Simulation summary

ThCr2Si2-type Rh₂BaAs₂ (-1% uniaxial strain along [100]) was studied in DFT (r2SCAN), where its near-Fermi-level density of states (DOS, window half-width ≈ 0.2 eV) equals 0.633 states/eV per atom, its energy difference ΔE with respect to the unstrained lattice equals 0.752 meV atom⁻¹ and its uniaxial stress (+ tensile, − compressive) equals -1.177 GPa.
Within DFT-PBEsol, In₂PAs (space group P4̄m2) (-2% uniaxial strain along [001]) is found to have an energy difference ΔE with respect to the unstrained lattice of 1.755 meV atom⁻¹ and a uniaxial stress (+ tensile, − compressive) of -0.985 GPa.